First-principles data

Compound  Symmetry  Case  Theory  Result
cubic carbon (C)  Fd-3m, no. 227  Mg–vacancy pair (VC–MgC), charge -3, spin 1/2, about Ci symmetry, nucleus: C with 4 C at 1.53 to 1.55 Å, 2.42 Å from the atom with the most spin, mean of 2 alike  DD-PBE0 on HSE06 geometries  ¹³C Fermi contact term a 10.2 MHz; ¹³C anisotropic hyperfine parameter b (A∥ = a + 2b) 1.89 MHz; atomic spin population (Voronoi partitioning) 0.013 electrons
4H-carborundum  P6_3mc, no. 186  S incorporated on the Si sublattice (SSi), 4H polytype, charge -1, spin 1/2, on the quasi-cubic site of Si, about Cs symmetry, nucleus: C with 4 Si at 1.88 to 1.90 Å, 5.39 Å from the atom with the most spin, mean of 2 alike  HSE06 hybrid DFT  ¹³C Fermi contact term a 10.1 MHz; ¹³C anisotropic hyperfine parameter b (A∥ = a + 2b) 0.72 MHz; atomic spin population (Voronoi partitioning) 0.008 electrons; atomic s spin population ρ_s (PAW sphere) 0.001 electrons; integrated p spin density inside the atomic PAW sphere 0.003 electrons